According to PBEsol, NiMo3 [P2/m] has a ⟨d<sub>NN</sub>⟩ (Ni site, 8-fold coordination) of 2.645 Å.

According to PBEsol, Bi<sub>2</sub>Sn<sub>6</sub>AuNi [#3] has a ⟨d<sub>NN</sub>⟩ (Ni site, 8-fold coordination) of 2.736 Å.